When Ta$_4$Mo$_3$ (I4/mmm) is calculated with r²SCAN, the N(E) within ~0.4 eV of E$_F$ is 0.867 states/eV per atom.
We ran GGA-PBEsol on HfSnSe2Te2 (C2/m) and found that its formation energy from the elements is -0.62 eV per atom.
When Ti$_4$S$_6$TeSe (Cm) is calculated with rev-vdW-DF2, the formation energy from the elements is -1.34 eV per atom.
We ran SevenNet-l3i5 (machine-learned potential) on Pt$_{Zn}$ in gahnite (ZnAl$_2$O$_4$) (1-in-4 replacement) and found that its substitution energy E$_{sub}$ is 6.52 eV.
When a (110) film of BaVS3 (about 11 Å thick, with O for the outermost S) is calculated with GGA-PBEsol, the N(E) within ~0.2 eV of E$_F$ is 0.497 states/eV per atom, the spin polarisation in the vicinity of the Fermi level is 68.06 % and the highest spin magnetic moment among all atomic sites is 0.444 Bohr magnetons.
When a film with its surfaces parallel to the (11$\bar{2}$0) planes of La$_2$Rh (~8 Å thick) is calculated with HSE, the calculated energy band gap is 0.00 eV.
When Cu$_{Ir}$ (next to 12 Ir) in Ir$_3$Rh (P4/mmm) (1-in-24 replacement) is calculated with r²SCAN, the N(E) within ~0.4 eV of E$_F$ is 1.005 states/eV per atom.
We ran HSE on the (001) face of Hf$_4$AuS$_8$ (F$\bar{4}$3m) (film thickness 15.6 Å) (remark: doubtful: it includes the strain energy of another functional's geometry) and found that its γ$_{surf}$ is 0.38 J/m².
We ran vdW-DF-C09 on Au$_{14}$ZnIn (P4/mmm) and found that its N(E) within ~0.4 eV of E$_F$ is 0.311 states/eV per atom.
We ran rev-vdW-DF2 on MnP-type PtSi and found that its N(E) within ~0.4 eV of E$_F$ is 0.244 states/eV per atom.
We ran BEEF-vdW on the (11$\bar{2}$0) face of Pt$_2$NiAg (R$\bar{3}$m) (film thickness 8.2 Å) and found that its WF is 4.98 eV.
We ran GGA-PBEsol on the (010) surface of SrHN (Pnma) (5.8 Å film) and found that its ionization potential is 2.78 eV.
When CsRbAg6Te2S2 (Cm) is calculated with LDA (remark: doubtful: it includes the strain energy of another functional's geometry), the formation energy from the elements is -0.28 eV per atom.
We ran BEEF-vdW on Ti4Rh8NiPd3 (I4/mmm) and found that its N(E) within ~0.4 eV of E$_F$ is 0.898 states/eV per atom.
When Y$_{Sr}$ in SrCuTeF (P4/nmm) (25% Y doping) is calculated with r²SCAN, the unit-cell edge length a is 4.226 Å, the unit-cell parameter c is 9.032 Å, the ⟨d$_{NN}$⟩ (dopant site, 4-fold coordination) is 2.377 Å and the relative change in volume per atom is -2.516 %.
We ran HSE on a film with its surfaces parallel to the (001) planes of NiPt (~8 Å thick) and found that its net magnetic moment μ is 0.76 μ_B/atom.
When HfTi$_3$C$_2$N$_2$ (Pmmm) is calculated with SCAN, the N(E) within ~0.4 eV of E$_F$ is 0.288 states/eV per atom.
We ran r²SCAN on the (100) face of MgAc$_2$O$_4$ (I4/mmm) (film thickness 5.9 Å) and found that its γ$_{surf}$ is 1.39 J/m².
When DyY3Ni2Ge6 (P6/mmm) is calculated with MACE-MPA-0 (machine-learned potential), the bulk modulus is 93 GPa.
When V$_{O}^{0}$ in YCu$_6$O$_8$ (Fm$\bar{3}$m) (60-site supercell, all Δμ = 0 relative to the elemental phases) is calculated with LDA (remark: doubtful: it includes the strain energy of another functional's geometry), the defect formation enthalpy ΔH$_f$ is 2.65 eV.
We ran r²SCAN-L on Sb substituting for S (next to 5 Cd and 1 Sn) in Cd3SnS4 (P4/mmm) (1 in 16) (remark: doubtful: it includes the strain energy of another functional's geometry) and found that its substitution energy E$_{sub}$ is 1.79 eV.
When the (11-20) surface of BaPt (P63/mmc) (10.0 Å film) is calculated with HSE12 (remark: doubtful), the WF is 2.15 eV.
When ScNi$_2$Zn$_{10}$ (P$\bar{1}$) is calculated with LDA, the N(E) within ~0.4 eV of E$_F$ is 0.441 states/eV per atom.
When V$_{Ga}^{0}$ (5-fold site) in Y$_2$Ni$_4$Ga$_3$Si (P$\bar{4}$m2) (30-atom host supercell) is calculated with r²SCAN, the N(E) within ~0.4 eV of E$_F$ is 0.622 states/eV per atom.